First-principles data

Calculations on rhombohedral La6 Lu1 O12 Y1 [R-3, #148] with revTPSS (remark: doubtful) yield a hole mass (harmonic mean over directions) of 2.250 m_e. Calculations on ZrSnGe2O8 [P-1] with r2SCAN (remark: doubtful) yield a hole mass (harmonic mean over directions) of 2.713 m_e. Calculations on BaSrTiO4 [I4mm] with PBE (remark: doubtful) yield a hole mass (harmonic mean over directions) of 1.772 m_e. Calculations on monoclinic ordered Cd0.2Zn0.8Se [Cm, #8] with PBEsol yield a hole mass (harmonic mean over directions) of 0.273 m_e.